[derived from G0W0@HSE06] Ag1 Ba1 F1 S1 (space group P4/nmm): widening of HSE06's gap by G0W0 = 0.55 eV
[derived from G0W0@HSE06] As1 Ca1 Li1 (space group Pnma), start: HSE06: widening of HSE06's gap by G0W0 = 0.60 eV
[derived from spin-polarised G0W0@HSE06] iron antimonate (FeSbO4) (space group I41md), start: HSE06: widening of HSE06's gap by G0W0 = 0.70 eV
[derived from G0W0@HSE06] NH4I7 (space group R3m), start: HSE06: widening of HSE06's gap by G0W0 = 0.57 eV
[derived from G0W0@HSE06] KTlTeCl6 (space group P312), start: HSE06: widening of HSE06's gap by G0W0 = 1.28 eV
[derived from G0W0@HSE06] orthorhombic Ca2Si (space group Pnma), start: HSE06: widening of HSE06's gap by G0W0 = 0.25 eV
[derived from G0W0@HSE06] Cs2 H17 (space group Pmm2): widening of HSE06's gap by G0W0 = 2.56 eV
[derived from G0W0@HSE06] Ba2 K1 S4 Sc1 (space group Cmmm), start: HSE06: widening of HSE06's gap by G0W0 = 0.88 eV
[derived from G0W0@HSE06] CsHSe (space group P4/nmm), start: HSE06: widening of HSE06's gap by G0W0 = 1.66 eV
[derived from G0W0@HSE06] MgSe2 (space group Pnnm): widening of HSE06's gap by G0W0 = 0.76 eV
[derived from G0W0@HSE06] Br1 La1 O4 Se1 (space group Pc), start: HSE06: widening of HSE06's gap by G0W0 = 1.67 eV
[derived from G0W0@HSE06] rubidium peroxide (Rb2O2) (space group Immm): widening of HSE06's gap by G0W0 = 1.63 eV
[derived from G0W0@HSE06] Ba1 Bi1 F1 Se2 (space group P4/nmm): widening of HSE06's gap by G0W0 = 0.29 eV
[derived from G0W0@HSE06] TlTeO3F3 (space group R3), start: HSE06: widening of HSE06's gap by G0W0 = 1.03 eV
[derived from G0W0@HSE06] H2 K1 N2 (space group C2/m), start: HSE06: widening of HSE06's gap by G0W0 = 3.15 eV
[derived from G0W0@HSE06] Ag1 Cs3 S2 (space group R-3c): widening of HSE06's gap by G0W0 = 1.03 eV
[derived from G0W0@HSE06] Ca1 H3 Li1 (space group R-3c): widening of HSE06's gap by G0W0 = 1.19 eV
[derived from G0W0@HSE06] Br9 Rb7 (space group P2/m), start: HSE06: widening of HSE06's gap by G0W0 = 1.73 eV
[derived from G0W0@HSE06] β-SrCN2 (space group R-3m), start: HSE06: widening of HSE06's gap by G0W0 = 1.45 eV
[derived from G0W0@HSE06] Ba3 K2 S6 (space group Pmm2), start: HSE06: widening of HSE06's gap by G0W0 = 1.02 eV
[derived from G0W0@HSE06] Ba3 F16 Pt3 (space group P-1): widening of HSE06's gap by G0W0 = 2.51 eV
[derived from G0W0@HSE06] SrNH (space group Pnma), start: HSE06: widening of HSE06's gap by G0W0 = 0.96 eV
[derived from G0W0@HSE06] Ba1 F4 Pt1 (space group I4/mcm): widening of HSE06's gap by G0W0 = 2.50 eV
[derived from G0W0@HSE06] Cs2S (space group P63/mmc): widening of HSE06's gap by G0W0 = 1.12 eV
[derived from spin-polarised G0W0@HSE06] Cr1 H2 O2 (space group I4122), start: HSE06: widening of HSE06's gap by G0W0 = 1.22 eV
[derived from G0W0@HSE06] H6 K1 Pt1 Tl1 (space group F-43m), start: HSE06: widening of HSE06's gap by G0W0 = 1.28 eV
[derived from G0W0@HSE06] K1 Na1 Rb2 S4 (space group C2): widening of HSE06's gap by G0W0 = 1.48 eV
[derived from G0W0@HSE06] lead metavanadate (PbV2O6) (space group Pnma): widening of HSE06's gap by G0W0 = 0.58 eV
[derived from G0W0@HSE06] bismoclite (bismuth oxychloride): widening of HSE06's gap by G0W0 = 0.71 eV
[derived from G0W0@HSE06] indium(I) bromide (InBr) (space group Cmcm): widening of HSE06's gap by G0W0 = 0.68 eV
[derived from G0W0@HSE06] tantalum oxide dichloride (TaOCl2) (space group P6/mmm), start: HSE06: widening of HSE06's gap by G0W0 = 1.02 eV
[derived from G0W0@HSE06] As1 K2 O5 V1 (space group Pm), start: HSE06: widening of HSE06's gap by G0W0 = 1.57 eV